Q: What does rev-vdW-DF2 give for C2H4* → CH2CH* + H* on Al/Ni-terminated NiAl(110) (remark: not checked against measurements)?
A: The ΔE_rxn (species adsorbed separately) is 0.21 eV.

Task: estimate the PBEsol (partly with r2SCAN force constants) + T-matrix and Boltzmann transport result for the point defect H(O) in α-gallium oxide (q = +1, defect density 1×10²⁰ cm⁻³, RTA at 300 K, without phonon-carrier scattering) (remark: the same calculation in r2SCAN missed its lab check on dopants that give free carriers; the defect's scattering is probably a little low).
Answer: 50% accumulation frequency of the lattice thermal conductivity 2.4 THz and phonon MFP Λ at κ_cum/κL = 50% 63 nm

Q: What does rev-vdW-DF2 give for the H2S/C54-TiSi2(001) adsorption system with a bare substrate (coverage 0.64 per nm², reacted: split into SH (on Si and Ti) and H (on Si and Ti), 1 S-H bond opened) (remark: not checked against measurements; the thin slab distorts; the surface is metastable, as it has a lower form; other products may be lower)?
A: The reactive adsorption energy from the gas (negative if exothermic) is -1.76 eV.

Q: What does ωB97M-V//ωB97X-D3(BJ) give for the gas-phase dissociative ionization e⁻ + AlH2(nPr) → AlH2⁺ + nPr + 2 e⁻ (remark: not checked against measurements)?
A: The thermochemical threshold at 0 K is 10.32 eV.

Q: What does RPBE//rev-vdW-DF2 give for the elementary step CH3OH* → CH3* + OH* over the Si termination of hexagonal MoSi2(10-11) (remark: not checked against measurements)?
A: The ΔE_rxn (species adsorbed separately) is -1.62 eV.

Q: What does ωB97X-D3(BJ) give for the reactant complex of the gas-phase reaction Al(CH3CH(CH3)O)(CH3)2 + Si(OCH3)(OSiH3)3 → Al(OSi(OSiH3)3)(CH3)2 + CH3CH(CH3)OCH3 (singlet; second reactant: a molecular model of a methoxy group; surface modeled: silica)?
A: The ΔS with respect to the free reactants at 298 K and 1 bar is -262.9 J/(mol K) and the total Hirshfeld charge of the reactant 1 fragment is -0.18 e.

Q: What does r2SCAN+rVV10 give for C2H2 on clean anatase TiO2(101) (molecular adsorption, coverage 0.86 nm⁻²)?
A: The ΔE_vac on adsorption is -0.26 eV.

Task: estimate the r2SCAN ΔSCF result for an O atom (neighbours Ga at 1.84 Å (which has 5 O), Zn at 1.96 Å (4 O), In at 2.09 Å (6 O)) in amorphous In-Ga-Zn-O (In:Ga:Zn = 1:1:2) (quenched structure 1, no defects) (remark: not checked against measurements; a learned potential made the glass).
Answer: oxygen 1s core-level binding energy minus its mean value in the film without defects -0.27 eV

Task: estimate the LC-ωPBE-D3(BJ)/SMD//B3LYP-D4 result for HCl attack on a Si(OH)3-OSiH3 cluster representing SiO2 with Si–O bond rupture in aqueous medium (reactants plus 3 explicit H2O, preformed etchant complex conc. 1 M, associative mechanism) (remark: this method missed its lab check).
Answer: Δ‡G at 25 °C (greatest increase from the reactants or any preceding local minimum) 89.1 kJ mol⁻¹ and base-10 logarithm of the per-bond Eyring rate in s⁻¹ at 25 °C and a pre-associated etchant concentration of 1 mol L⁻¹ -2.8

Q: What does transition-state theory on PBE0-D3(BJ) give for the gas-phase reaction Ge(NEt2)4 → Ge(NHEt)(NEt2)3 + C2H4 (remark: not checked against measurements)?
A: The log10 k_uni (s⁻¹) in the high-pressure limit at 200 °C is -16.3, the log10 k_uni (s⁻¹) in the high-pressure limit at 300 °C is -11.1 and the log10 k_uni (s⁻¹) in the high-pressure limit at 400 °C is -7.5.

Task: estimate the transition-state theory on rev-vdW-DF2//r2SCAN+rVV10 result for the reaction Mo(CO)6 → Mo(CO)5* + CO at a full inhibitor layer of HCOOH (bound by HCOOH + NH2* → CHO2* + NH3; 4.3 per nm²) on a-Si3N4 surface bearing 4.3 NH2 groups and 4.3 NH groups per nm² (1.16 nm² slab cell, gas phase at 10 Pa) (remark: not checked against measurements; an unconfirmed saddle; its edge-sharing tetrahedra may be unusually reactive; one patch of a glass that a learned potential made; the slab has a lower form; with estimated vibrations).
Answer: log10 of the forward rate constant from the adsorbed state (s⁻¹) at 250 °C -0.7

Task: estimate the ωB97M-V/C-PCM//B3LYP-D4 result for HBr attack on a Ti(OH)3-OTi(OH)3 cluster representing TiO2 with Ti–O bond rupture in aqueous medium (extra explicit H2O: 3, etchant: 1 mol/L, preassociated, pathway: metal binds incoming ligand first) (remark: this method missed its lab check; includes the metal's uptake of water; the metal may hold too few waters; forms with a further bridge, which can be much lower, were left out).
Answer: G(reactant complex) − G(separated reactants) at 25 °C -23.5 kJ mol⁻¹, ΔG_TS1 referenced to the separate reactants (Ti–Br bond making and H transfer, T = 25 °C) 36.3 kJ mol⁻¹, ΔG of the intermediate vs. separated reactants (bond intact, new ligand other than H2O on the metal, 25 °C) 5.0 kJ mol⁻¹, ΔG_TS2 relative to the free reactants (Ti-O breaking, T = 25 °C) 32.4 kJ mol⁻¹ and ΔG of the product complex vs. separated reactants (25 °C) 28.3 kJ mol⁻¹

Q: What does ωB97M-V with measured sublimation enthalpies and rev-vdW-DF2's formation energy of the solid give for the reaction Co(iPr-dad)2(g) + 37/2 AlH(CH3)2(g) → CoAl(s) + 35/2 AlH2(CH3)(g) + 21/2 CH3CCH(g) + 4 HCN(g) + 14 H2(g) (iPr-dad: 1,4-diisopropyl-1,4-diazabutadiene) (remark: this method missed its lab check)?
A: The enthalpy of reaction at 298 K is 37.41 eV.

Task: estimate the LAK on r2SCAN geometries result for a Ga atom (bonded to 4 O at 1.81 to 1.89 Å) in amorphous phase of InGaZnO4 (270 K/ps quench) (quenched structure 7, no defects) (remark: such values missed their lab check; a learned potential made the glass).
Answer: ⁷¹Ga C_Q 16.5 MHz

Q: What does rev-vdW-DF2 give for SiH2OH adsorbate on Mo5Si3(110), Si-terminated?
A: The minimum bond length from adsorbed-species silicon to surface molybdenum is 2.47 Å, the minimum bond length from adsorbed-species hydrogen to surface molybdenum is 1.81 Å, the O–H bond length in the adsorbate is 0.97 Å, the O–Si bond length in the adsorbate is 1.66 Å and the largest Si-H bond length inside the adsorbate is 1.66 Å.

Q: What does CCSD(T)//ωB97X-D3(BJ) give for the gas-phase dissociative electron attachment e⁻ + WO2Me2 → W(O)Me2 + O⁻ (remark: not checked against measurements; some of this molecule's thresholds have a large triples correction; a ground state's spin is unsure)?
A: The thermochemical threshold at 0 K is 6.36 eV.

Task: estimate the ωB97M(2)//PBE0-D3(BJ) result for the gas-phase reaction GeMe3(NiPr2) → GeHMe3 + iPrN=CMe2 (remark: not checked against measurements).
Answer: enthalpy change of the reaction at 298 K 70.4 kJ mol⁻¹

Q: What does CCSD(T)//PBE0-D3(BJ) give for the gas-phase reaction PtF2 → PtF + F (remark: not checked against measurements; spin-orbit coupling is treated only roughly)?
A: The BDE_298 is 432.8 kJ mol⁻¹.

Q: What does ωB97M-V//ωB97X-D3(BJ) give for electron ionization of gaseous RuCl(NH2) with neutral loss of RuCl to leave NH2⁺ and 2 free electrons (remark: not checked against measurements)?
A: The thermochemical threshold at 0 K is 14.02 eV.

Q: What does ωB97M-V//PBE0-D3(BJ) give for the gas-phase reaction Hf(MeCp)2Me(OMe) + NH3 → Hf(MeCp)Me(NH2)(OMe) + MeCpH (remark: not checked against measurements; the barrier from the reactants' complex may be much higher)?
A: The one-step enthalpic barrier at 298 K, measured from the isolated reactants is 136.3 kJ mol⁻¹, the single-step Gibbs energy of the transition state relative to separated reactants at 298 K and 1 bar is 179 kJ mol⁻¹, the single-step Gibbs energy of the transition state relative to separated reactants at 500 K and 1 bar is 211 kJ mol⁻¹ and the single-step Gibbs energy of the transition state relative to separated reactants at 700 K and 1 bar is 242 kJ mol⁻¹.

Q: What does LDA on r2SCAN+rVV10 geometries give for the TiB2(0001)/w-GaN(0001)/TiB2(0001) junction in short circuit with Ti termination of both electrodes (8 cation layers thick, AlB2-type TiB2 strained to match the film, abrupt interfaces, single domain) (remark: the same calculation in r2SCAN+rVV10 missed its lab check; the electrode is strained by up to 5.2%; carriers spilled into the film in r2SCAN+rVV10, so barriers and fields reflect a pinned band edge, not the interface; includes any change in the interface's bonding)?
A: The switching-induced shift of the electron injection barrier (P away from minus toward the electrode) is -0.83 eV.

Q: What does DFT-LDA give for Sr-site-substituted SrTiO3 in the perovskite structure (1 Ba per 4 f.u.) ((111) film at 0% biaxial strain, space group Pm, pseudocubic axes a ≤ b ≤ c) (remark: the same calculation in r2SCAN+rVV10 missed its lab check; for one orientation of the dopants; the cell is polar, so this may be a frozen ferroelectric's response; its symmetry isn't settled; r2SCAN+rVV10 missed a lab check of how strain shifts anatase's soft mode; omits the quantum motion that keeps real SrTiO3 non-polar)?
A: The soft phonon frequency for polarization along a is 61 1/cm, the soft-mode frequency (E ∥ b) is 71 1/cm, the soft-mode frequency along the c axis is 71 1/cm, the fractional soft-mode contribution to ε_ion along a is 0.92, the fractional soft-mode contribution to ε_ion along b is 0.57 and the Δε_soft/ε_ion along c is 0.57.

Task: estimate the r2SCAN+rVV10 result for (La, Al) co-substituted perovskite SrTiO3 (6 La on Sr sites and 6 Al on Ti sites per 8 formula units) (one quasi-random realization, no residual stress) (remark: not checked against measurements).
Answer: ΔEf w.r.t. 0.25 SrTiO3 + 0.75 LaAlO3 (both perovskite) 50.0 meV per formula unit

Q: What does ωB97X-D3(BJ) give for gaseous VOCl2⁺ (singlet, cation of: dichlorooxovanadium)?
A: The V–O interatomic distance is 1.513 Å, the center-to-ligand V-Cl separation is 2.063 Å, the Cl–V–Cl valence angle is 113 ° and the θ_Cl-V-O is 109 °.

Task: estimate the r2SCAN+rVV10 with HSE06 band edges result for Cr on Bi's site in rhombohedral Bi2Te3 (R-3m) (remark: spin-orbit coupling matters here, and is left out; less sure for a partly filled d or f shell; a charge may not be stable; this method missed its lab check).
Answer: acceptor level (-/0) above Ev 0.81 eV and acceptor level (-/0) below Ec 0.03 eV

Task: estimate the HSE06 on r2SCAN geometries result for a Zn atom (bonded to 4 O; 3.87 Å from the defect) (the higher in coupling of 2 such) at an O vacancy holding two H (charge 0; as two H on metals; the missing O was bonded to 1 Ga and 2 Zn; nearest metals Zn at 1.8 Å, Zn at 1.9 Å, Ga at 2.4 Å, Zn at 3.3 Å and Ga at 3.3 Å) in amorphous In-Ga-Zn-O (In:Ga:Zn = 1:1:4) (remark: such values missed their lab check; a learned potential made the glass).
Answer: ⁶⁷Zn C_Q 23.0 MHz

Task: estimate the PBE0-D3(BJ)//ωB97X-D3(BJ) result for the gas-phase dissociative electron attachment e⁻ + Ti(NMe2)(OH)3 → Ti(OH)3⁻ + NMe2 (remark: not checked against measurements).
Answer: thermochemical threshold at 0 K 2.86 eV

Task: estimate the optB88-vdW//rev-vdW-DF2 result for the reaction CCHO* → CCO* + H* on Ir(211) (remark: the same calculation in rev-vdW-DF2 missed its lab check).
Answer: activation energy (Ea) relative to the adsorbed reactant state 0.76 eV

Task: estimate the r2SCAN meta-GGA result for Si substituting for Hf in a Pt(111)/monoclinic HfO2(010)/Pt(111) stack (7-fold O-coordinated site in m-HfO2, 3.2 Å from the electrode's outermost plane at interface 1, 9.4×10¹³ cm⁻²) (remark: one site in one model; the defect moves or rebonds away from this site).
Answer: number of electrons transferred from the defect to the electrode (Bader) -0.11, Si–O bond length, the shortest bond of the Si atom 1.68 Å and atoms-in-molecules (AIM) net charge on the silicon atom 3.32 e

Q: What does ωB97M-V//ωB97X-D3(BJ) give for the gas-phase ion-pair formation e⁻ + Ru(O2CH)3 → Ru(O2CH)2⁺ + O2CH⁻ + e⁻ (remark: not checked against measurements)?
A: The thermochemical threshold at 0 K is 8.52 eV.

Task: estimate the rev-vdW-DF2//r2SCAN+rVV10 result for NiCp2 adsorbed on bare α-Al2O3(0001) (molecular adsorption, coverage 0.73 nm⁻²) (remark: not checked against measurements; partly dissociated, with a bond stretched by over 18%).
Answer: Ead (negative values indicate attraction to the surface) -1.51 eV

Task: estimate the PBE0-D3(BJ)//ωB97X-D3(BJ) result for the gas-phase dissociative ionization e⁻ + Ti(NMe2)(OH) → Ti(NMe2) + OH⁺ + 2 e⁻ (remark: not checked against measurements; a ground state's spin is unsure).
Answer: thermochemical threshold at 0 K 18.05 eV